Computed values

| Formula | Space group | Functional | Remark | Formation energy per atom [eV per atom] |
|---|---|---|---|---|
| CdHg$_3$Cl$_8$ | P$\bar{4}$2m | r²SCAN+D3(BJ) | doubtful: it includes the strain energy of another functional's geometry | -0.87 |
| NaCuSn | P63/mmc | PBE | - | -0.03 |